DFT results

With r2SCAN with semicore states, we obtain for an O atom (bonded to 2 In and 1 Ga at 1.83 to 2.13 Å) (the lower in coupling of 2 such) in low-density a-InGaZnO$_{4}$ (ρ = 5.24 g/cm³) (defect-free, melt-quenched sample 1) (remark: such values missed their lab check; a learned potential made the glass) a ¹⁷O NMR quadrupolar coupling parameter C_Q of 4.25 MHz.